Simulation summary

titanium boride Ti3B4 (space group Immm) by r2SCAN+rVV10 -> density of states within about 0.4 eV of the Fermi level 0.363 states/eV per atom
Y2Co2Zn (space group P4/mbm) by HSEsol -> density of states within about 0.4 eV of the Fermi level 0.543 states/eV per atom
hafnium germanide Hf3Ge2 (space group P4/mbm), Sb substitutional on Ge (Sb_Ge), 1 out of 12 by HSE -> density of states within about 0.4 eV of the Fermi level 0.475 states/eV per atom
V5Sn (space group Cmmm) by GGA-PBEsol -> density of states within about 0.4 eV of the Fermi level 0.965 states/eV per atom
VNi14Ge (space group P4/mmm), neutral O interstitial, 32-atom cell by BLYP -> density of states within about 0.4 eV of the Fermi level 1.339 states/eV per atom, spin polarisation near the Fermi level -33.09 %, net spin moment of the cell 7.606 μB, largest spin moment on one atom 0.501 μB
niobium tungsten molybdenum telluride NbWMo2Te8 (space group P-6m2), As substitutional on Te (As_Te) (site 4 of 4), 1 out of 32 by rVV10 (remark: doubtful: the cells may differ in a second way, such as a distortion that only some of them made, so their differences needn't come from the stated change) -> density of states within about 0.4 eV of the Fermi level 0.422 states/eV per atom
intermetallic Mg2ScPd (space group Cmcm) by LAK -> density of states within about 0.4 eV of the Fermi level 0.568 states/eV per atom
Sn2SiGe2 (space group Cm), P substitutional on Ge (P_Ge) (next to 1 Ge, 1 Si and 2 Sn), 25% P doping by rev-vdW-DF2 -> density of states within about 0.4 eV of the Fermi level 0.266 states/eV per atom
TaCr2 (space group Fd-3m), Pt substituting for Ta, 1 in 8 by r2SCAN+SOC -> density of states within about 0.4 eV of the Fermi level 0.897 states/eV per atom
intermetallic SrCa2Pt8Pd (space group C2/m) by GGA-PBEsol -> density of states within about 0.4 eV of the Fermi level 0.604 states/eV per atom
intermetallic Nb2WCo9 (space group P4/mmm) by rVV10 -> density of states within about 0.4 eV of the Fermi level 0.950 states/eV per atom
Ag4Zn2Al (space group Cmmm) by r²SCAN (remark: doubtful) -> density of states within about 0.4 eV of the Fermi level 0.262 states/eV per atom
Ca4YSe5 (space group I4/mmm), neutral Ca vacancy (site 2 of 2), 30-atom cell by SOGGA -> density of states within about 0.4 eV of the Fermi level 0.103 states/eV per atom
intermetallic TiCu4 (100) (space group Pnma), 4.5 Å slab by LDA -> density of states within about 0.4 eV of the Fermi level 0.633 states/eV per atom
intermetallic ScAu2Zn (space group Fm-3m) by r2SCAN+SOC -> density of states within about 0.4 eV of the Fermi level 0.441 states/eV per atom
Ba4Sb3As (space group P1) by vdW-DF-cx -> density of states within about 0.4 eV of the Fermi level 0.254 states/eV per atom
intermetallic SrPdAg4 (space group F-43m), neutral Sr-site vacancy (V_Sr), cell size N_atoms = 24 by r²SCAN -> density of states within about 0.4 eV of the Fermi level 0.270 states/eV per atom
zirconium titanium telluride ZrTiTe4 (space group P2/m) by r2SCAN+SOC -> density of states within about 0.4 eV of the Fermi level 0.414 states/eV per atom
beta-Ti3Au (space group Pm-3n), Mo substituting for Au, 12.5% Mo by v2-sregTM -> density of states within about 0.4 eV of the Fermi level 1.221 states/eV per atom
intermetallic RhCu2Zn5 (space group C2/m) by r2SCAN+D3(BJ)+SOC -> density of states within about 0.4 eV of the Fermi level 0.272 states/eV per atom
intermetallic InBi (space group P4/nmm), Ge substitutional on In (Ge_In), 1 out of 16 by r²SCAN -> density of states within about 0.4 eV of the Fermi level 0.318 states/eV per atom
intermetallic Y8IrZn2 (space group P-1), neutral Y antisite on the Zn site (Y_Zn), cell size N_atoms = 33 by r2SCAN+D3(BJ)-ATM -> density of states within about 0.4 eV of the Fermi level 0.831 states/eV per atom
niobium selenide Nb5Se4 (space group I4/m), Ta substitutional on Nb (Ta_Nb) (12-fold site), 1 out of 15 by GGA-PBEsol (remark: doubtful: the average over energy may be far from the value at the Fermi level itself, and can even change the other way) -> density of states within about 0.4 eV of the Fermi level 0.549 states/eV per atom
intermetallic Rh3NiAl6 (space group P3m1), neutral Ni antisite on the Rh site (Ni_Rh) (site 2 of 3), cell size N_atoms = 30 by LDA -> density of states within about 0.4 eV of the Fermi level 0.453 states/eV per atom
intermetallic ScMn6Sn6 (space group P6/mmm), Sb substitutional on Sn (Sb_Sn) (site 3 of 3), 1 out of 18 by BEEF-vdW (remark: doubtful: the average over energy may be far from the value at the Fermi level itself, and can even change the other way) -> density of states within about 0.4 eV of the Fermi level 0.531 states/eV per atom, spin polarisation near the Fermi level -12.53 %
ScGe (space group Pnma), Pb substituting for Ge, 6.25% Pb by OFR2 -> density of states within about 0.4 eV of the Fermi level 0.497 states/eV per atom
CrIr2Rh (space group P4/mmm) by r2SCAN+rVV10 -> density of states within about 0.4 eV of the Fermi level 0.764 states/eV per atom, spin polarisation near the Fermi level 32.70 %, largest spin moment on one atom 2.394 μB
Mg9Si5 (space group P63/m) by AM05 -> density of states within about 0.4 eV of the Fermi level 0.131 states/eV per atom
tungsten aluminum germanide W2AlGe3 (space group Amm2) by r²SCAN -> density of states within about 0.4 eV of the Fermi level 0.314 states/eV per atom, energy of mixing from WGe2 and WAl2 in the I4/mmm structure -74.10 meV/atom
intermetallic Rh7Co (space group Fm-3m), Ag substitutional on Rh (Ag_Rh) (next to 12 Rh), 1 out of 28 by r²SCAN (remark: not the ground state) -> density of states within about 0.4 eV of the Fermi level 1.129 states/eV per atom, spin polarisation near the Fermi level -8.61 %, largest spin moment on one atom 2.361 μB
Pb2CdS2Se (space group I4/mmm), P substitutional on S (P_S), 5.56% P doping by GGA-PBEsol -> density of states within about 0.4 eV of the Fermi level 0.204 states/eV per atom
TiV5Sb2 (space group P-4m2), neutral V vacancy (site 1 of 2), 32-atom cell by HSE -> density of states within about 0.4 eV of the Fermi level 0.564 states/eV per atom